DFT results

formula, symmetry, case, method, remark, result
LaPtI, "P-3m1, No. 164", +2.25% biaxial strain in the (0001) plane, HSE06+D3, -, strain along the (0001) plane normal -2.504 %
Ni4Ag, R-3m, on the lattice of Pd4Ag, HISS, -, theoretical band-gap energy 0.00 eV
tetragonal rutile tin dioxide, -, "-3.6% biaxial strain in the (100) plane, other dimensions held", r²SCAN, -, E_strained − E_unstrained 50.67 meV atom⁻¹; average of the two in-plane principal stresses (tension taken as positive) -19.11 GPa
NaAlSe2, "I4/mcm, No. 140", -, r²SCAN, -, average high-frequency dielectric constant 4.982; static refractive index n(0) averaged over directions 2.232; birefringence Δn (n_e − n_o) 0.189
Sc2InAlN4, R-3m, +1.5% biaxial strain in the (0001) plane, PBEsol, -, mean atomic volume 11.1 Å^3/atom
TiMoN, "P4/nmm, No. 129", -, PBEsol, without LO-TO splitting, highest-frequency Γ mode without LO–TO splitting 634 cm^-1
Ag2HgCl2Br2, C2, +2.25% shear strain between [001] and [010], r²SCAN, -, minimum optical phonon frequency ω_min at the Γ point (imaginary modes negative) 15.11 cm^-1; average high-frequency dielectric constant 3.892; static refractive index n(0) averaged over directions 1.973
HgBe2ZnS2Se2, "Cmm2, No. 35", -, HSE06, -, theoretical band-gap energy 2.29 eV
Ca5VO6, C2/m, +2% uniaxial strain along [010], MVS, not the ground state, maximum site-projected spin moment 2.598 μB
Ga4AlPN3Sb, "Cm, No. 8", -, LDA, doubtful: it includes the strain energy of another functional's geometry, heat of formation -0.38 eV atom⁻¹
GaInB3As5, Cm, -, MACE-MPA-0 (machine-learned potential), -, polycrystalline longitudinal sound velocity 4.665 km s⁻¹; transverse elastic wave velocity in the polycrystal 2.375 km s⁻¹; Debye temperature (elastic) 301.4 K
TiTa7, "P4/mmm, No. 123", on the lattice of TiMo7, SevenNet-l3i5 (machine-learned potential), without LO-TO splitting, highest-frequency Γ mode without LO–TO splitting 240 cm^-1
LiBaSrCuO4, Pmmm, -, r²SCAN, -, direction-averaged hole mass m_h (harmonic mean) 1.097 mₑ; ω_max(Γ) of the simulation cell 566.7 cm^-1; mixing energy relative to LiSr2CuO4 and LiBa2CuO4 in the P4/mmm structure 14.21 meV atom⁻¹
Sr4TeSI2, "P2/m, No. 10", -, r²SCAN, without LO-TO splitting, highest-frequency Γ mode without LO–TO splitting 218 cm^-1
Al5P4As, "Imm2, No. 44", at 4 GPa, DD-r2SCANH, -, theoretical band-gap energy 2.24 eV
CaSn2Se3, P-3m1, -, r²SCAN, without LO-TO splitting, highest-frequency Γ mode without LO–TO splitting 210 cm^-1